Calculations on an O atom (bonded to 3 Ga; 3.27 Å from the defect) at interstitial H (charge +1; as a hydroxyl; nearest metals Ga at 2.5 Å, In at 2.6 Å, Ga at 2.6 Å, Ga at 2.7 Å and In at 2.8 Å) in amorphous In-Ga oxide (In:Ga = 1:5) with LAK on r2SCAN geometries (remark: such values missed their lab check; a learned potential made the glass) yield a ¹⁷O quadrupole coupling C_Q (eQV_zz/h) of 4.79 MHz.
Calculations on an O atom (bonded to 4 In; 3.86 Å from the defect) at an O vacancy (charge +2; the missing O was bonded to 4 In; nearest metals In at 2.2 Å, In at 2.4 Å, In at 2.7 Å, In at 2.7 Å and In at 3.3 Å) in a-In-Ga-O (cation ratio In:Ga = 3:1) with r²SCAN (remark: such values missed their lab check; a learned potential made the glass; includes a lasting rearrangement of the glass) yield a ¹⁷O quadrupole coupling C_Q (eQV_zz/h) of 2.98 MHz and an EFG asymmetry parameter η of 0.73.
Calculations on an O atom (bonded to 1 In and 2 Ga at 1.91 to 2.10 Å) in a-In-Ga-O (cation ratio In:Ga = 1:2) (defect-free, quenched sample 7) with r²SCAN (remark: such values missed their lab check; a learned potential made the glass) yield a ¹⁷O quadrupole coupling C_Q (eQV_zz/h) of 5.51 MHz and an EFG asymmetry parameter η of 0.68.
Calculations on an O atom (bonded to 2 In and 1 Ga at 1.86 to 2.09 Å) in amorphous In-Ga oxide (In:Ga = 2:1) (defect-free, quenched sample 7) with HSE06 on r2SCAN geometries (remark: such values missed their lab check; a learned potential made the glass) yield a ¹⁷O quadrupole coupling C_Q (eQV_zz/h) of 5.45 MHz.
With LAK on r2SCAN geometries, we obtain for an O atom (bonded to 2 In and 2 Zn; 3.18 Å from the defect) at an O vacancy holding two H (charge +2; as one H on metal and a hydroxyl; the missing O was bonded to 2 In and 2 Zn; nearest metals Zn at 2.2 Å, In at 2.2 Å, Zn at 2.3 Å, In at 2.6 Å and In at 2.9 Å) in a-In-Zn-O (cation ratio In:Zn = 2:1) (remark: such values missed their lab check; a learned potential made the glass; includes a lasting rearrangement of the glass) a ¹⁷O quadrupole coupling C_Q (eQV_zz/h) of 1.46 MHz.
With LAK on r2SCAN geometries, we obtain for an O atom (bonded to 4 Zn; 3.16 Å from the defect) at an O vacancy holding one H (charge -1; as H on metal; the missing O was bonded to 1 In and 3 Zn; nearest metals Zn at 1.6 Å, Zn at 1.9 Å, In at 2.1 Å, Zn at 2.5 Å and Zn at 3.1 Å) in a-In-Zn-O (cation ratio In:Zn = 1:5) (remark: such values missed their lab check; a learned potential made the glass; it may ionize in a larger cell; metals trap two of the electrons, and in HSE06 such forms are almost never as stable as charge +1) a ¹⁷O quadrupole coupling C_Q (eQV_zz/h) of 2.91 MHz.
Calculations on an O atom (bonded to 2 Ga and 1 Zn; 2.06 Å from the defect) at an O vacancy holding two H (charge +2; as one H on metal and a hydroxyl; the missing O was bonded to 1 Ga and 3 Zn; nearest metals Zn at 1.8 Å, Zn at 1.9 Å, Ga at 2.2 Å, Zn at 2.9 Å and Ga at 3.3 Å) in a-In–Ga–Zn–O with cation ratio In:Ga:Zn = 1:3:2 with HSE06 on r2SCAN geometries (remark: such values missed their lab check; a learned potential made the glass) yield a ¹⁷O quadrupole coupling C_Q (eQV_zz/h) of 4.89 MHz.
With HSE06 on r2SCAN geometries, we obtain for an O atom (bonded to 2 Ga and 1 Zn; 2.20 Å from the defect) at an O vacancy holding one H (charge +1; as H on metal; the missing O was bonded to 2 Ga and 1 Zn; nearest metals Ga at 1.9 Å, Zn at 2.0 Å, Ga at 2.5 Å, Ga at 2.5 Å and Zn at 3.5 Å) in a-Ga-Zn-O (cation ratio Ga:Zn = 2:1) (remark: such values missed their lab check; a learned potential made the glass; includes a lasting rearrangement of the glass) a ¹⁷O quadrupole coupling C_Q (eQV_zz/h) of 4.98 MHz.